Calculated properties

Calculations on Pb3Mn2V3O12F (space group P63/m) with r2SCAN yield a total magnetic moment per atom of 0.00 μB per atom.